DFT results

Formula & Theory & Remark & Work per unit area to separate the interface into two free surfaces [J/m²] \\
\hline
Hf$_{5}$Al$_{3}$N (10-10)/rhombohedral BaTiO$_{3}$ (11-20) & r2SCAN+rVV10 & this method failed a lab check: work of separation & 1.90 \\